r2SCAN gives tetragonal perovskite TiPbO₃ (at 4 GPa) (remark: doubtful) an electron effective mass m* of 0.81 m_e.
PBEsol predicts that YGa₄InN₆ in P3m1, No. 156 ((0001) biaxial strain, ε = -1%) has an electron effective mass m* of 0.15 m_e.
PBE gives Ga₂B₃P₅ in Imm2, No. 44 an electron effective mass m* of 0.36 m_e.
r2SCAN gives ordered W₀.₅Mo₀.₅O₃ in Amm2, No. 38 (uniaxial strain ε = +3% along [010]) (remark: doubtful) an electron effective mass m* of 0.53 m_e.